Simulation summary

formula & system & method & γ$_{surf}$ [J/m^2] \\
\hline
chalcostibite copper antimony disulphide (100) & film 6.0 angstroms in thickness & r2SCAN+rVV10 & 0.61 \\